r2SCAN0 gives trigonal Cd$_3$Se$_2$Te in #156 a calculated max. energy gap near E$_F$ of 1.960 eV and a calculated HOMO-LUMO energy gap ΔE$_{HL}$ of 1.960 eV.
DFT-PBEsol gives the orthorhombic ScAlN$_2$ (010) surface in #59 (4.4 Å film) a mean nearest-neighbour (NN) spacing of 2.062 angstrom, a vertical distance between the film's topmost and bottommost nuclei of 2.240 angstrom and a shortest interatomic distance d$_{min}$ of 2.015 angstrom.
Experimentally, bulk SiC (2H, P63mc) has a band gap of 3.3 eV (indirect). HSE06@PBE predicts that the 2H-silicon carbide (10$\bar{1}$0) surface in #186 (10.7 Å film, hydrogen-capped) has a calculated E$_g$ of 3.74 eV.
DFT-PBEsol gives a (110) film of Ta (about 14 Å thick, with W for the outermost Ta) a mean density of states in a window of roughly ±0.2 eV centred on E$_F$ of 1.144 states/eV per atom.
DFT-PBE predicts that the monoclinic Ge$_2$BiSbTe$_5$ (010) surface in #8 (6.2 Å film) has an electron affinity of 3.77 eV.
DFT-HSE06 predicts that yttrium-site aluminum in rhombohedral Y$_2$ScGaN$_4$ in #166 (1 in 8) has a calculated max. energy gap near E$_F$ of 1.829 eV and a calculated HOMO-LUMO energy gap ΔE$_{HL}$ of 1.829 eV.
DFT (LDA) predicts that Pd5AuAl9 in P31m (far pair) has a mean density of states in a window of roughly ±0.4 eV centred on E$_F$ of 0.221 states/eV per atom.
DFT-PBEsol predicts that silicon-site nickel (site 1 of 5) in orthorhombic W$_4$GeSi$_7$ in #38 (1 in 21) has an energy of substitution of 1.28 eV.
vdW-DF2 gives Au substituting for Cu in CaCuP in P63/mmc (1 in 8) (remark: doubtful: it includes the strain energy of another functional's geometry) an energy of substitution of 0.27 eV.
DFT-PBEsol gives Al substituting for Ge in Li4GeO4 in Cmcm (1 in 4) a total spin moment m$_s$ of the cell of 1 Bohr magnetons and a maximum spin magnetic moment on a single atom of 0.190 Bohr magnetons.
PET-OMat-S (machine-learned potential) predicts that rhombohedral Ru$_2$NiCu in #166 has a C44 of 91.06 GPa, a Poisson's ratio (Voigt–Reuss–Hill average) of 0.295, a longitudinal wave velocity of the polycrystalline aggregate of 5.813 km/s, a S-wave velocity of the polycrystalline material of 3.133 km/s and a Debye temperature from elastic constants of 445.6 K.
r2SCAN+D3(BJ) predicts that tetragonal BaSrTe$_2$ in #123 has an atomic volume of 40.3 Å3/atom.
DFT-PBEsol gives the monoclinic In$_3$PAsSb (010) surface in #8 (8.7 Å film) a surface energy γ of 0.52 J/m2.
DFT (LDA) gives a neutral sulfur monovacancy in rhombohedral HgZnSSe in #160 (28-atom cell) a calculated max. energy gap near E$_F$ of 1.085 eV and a calculated HOMO-LUMO energy gap ΔE$_{HL}$ of 1.085 eV.
PBE+D3(BJ) predicts that Ga6SeS5 in Cm has an avg. interlayer spacing of 7.748 angstrom.
DFT-PBEsol predicts that monoclinic niobium dioxide in #12 has a mean density of states in a window of roughly ±0.4 eV centred on E$_F$ of 0.315 states/eV per atom.